Calculated properties

## CdN<sub>2</sub>Si(0 1 0) surface in Pna2<sub>1</sub>, 10.0 Å thick film
HSE results
surface energy γ: 1.83 J/m^2

## CoCu<sub>3</sub>Sn<sub>6</sub>(0 0 1) surface in P2<sub>1</sub>/c, 18.2 Å thick film
optPBE-vdW results
remark: doubtful: it includes the strain energy of another functional's geometry
surface energy γ: 0.73 J/m^2

## C<sub>4</sub>NbSiTi<sub>2</sub>(11-20) surface in P3m1, 4.9 Å thick film
rMS-RPBEl results
remark: doubtful: it includes the strain energy of another functional's geometry
surface energy γ: 1.81 J/m^2

## TiNb3C2P2 in P3m1, (11-20) surface, 4.9 Å film
MACE-MPA-0 (machine-learned potential) results
surface energy γ: 2.20 J/m^2

## BaCo<sub>2</sub>F<sub>6</sub>(11-20) surface in P-31m, 10.6 Å thick film
r²SCAN results
surface energy γ: 0.52 J/m^2

## Al<sub>5</sub>FeRu<sub>4</sub>(1 1 0) surface in P4/mmm, 8.4 Å thick film
HSE results
remark: doubtful: it includes the strain energy of another functional's geometry
surface energy γ: 2.22 J/m^2

## HLuOSe(1 0 0) surface in P2<sub>1</sub>/m, 15.2 Å thick film
optPBE-vdW results
remark: doubtful: it includes the strain energy of another functional's geometry
surface energy γ: 0.58 J/m^2

## IrV<sub>8</sub>(1 1 0) surface in I4/mmm, 12.6 Å thick film
r²SCAN results
surface energy γ: 3.04 J/m^2

## UGeTe in I4/mmm, (100) surface, 4.1 Å film
r²SCAN results
remark: doubtful: it includes the strain energy of another functional's geometry
surface energy γ: 0.67 J/m^2

## NbRu3Ni2Al4 in Amm2, (010) surface, 8.4 Å film
r²SCAN results
surface energy γ: 2.23 J/m^2

## FeGaSc<sub>4</sub>(1 1 0) surface in C2/c, 12.5 Å thick film
r²SCAN results
surface energy γ: 1.12 J/m^2

## AlCaCu(1 0 0) surface in Pnma, 14.0 Å thick film
WC results
remark: doubtful: it includes the strain energy of another functional's geometry
surface energy γ: 1.27 J/m^2

## RuTaTiW(1 1 0) surface in P4mm, 8.9 Å thick film
GGA-PBEsol results
surface energy γ: 3.00 J/m^2

## NiO<sub>3</sub>Tl(0 0 1) surface in Pnma, 7.8 Å thick film
r²SCAN results
surface energy γ: 1.12 J/m^2

## Ag<sub>8</sub>GaZn<sub>2</sub>(1 1 0) surface in C2/m, 7.8 Å thick film
HSE results
remark: doubtful: it includes the strain energy of another functional's geometry
surface energy γ: 0.95 J/m^2

## Al<sub>4</sub>As<sub>5</sub>Ga(1 0 0) surface in I-4m2, 8.0 Å thick film
GGA-PBEsol results
surface energy γ: 0.78 J/m^2